First-principles data

monoclinic Ag₃Sc₂AlO₆ (C2/m, no. 12) | HSE | theoretical bandgap energy: 3.22 eV